First-principles data

Within r2SCAN+rVV10, hydroxylated monoclinic ZrO2(-111) (4.5 bridging OH per nm²) with adsorbed GeCl4 (non-dissociative adsorption, θ = 0.75 nm⁻²) (remark: a bond of the surface opens) is found to have a shortest bond from adsorbate Cl to surface Zr of 2.71 Å, a shortest bond from adsorbate Ge to surface O of 1.89 Å, a shortest hydrogen bond (O-H···Cl, from the surface's H to the acceptor) of 2.06 Å and a largest change in Ge-Cl bond length on adsorption of 0.378 Å.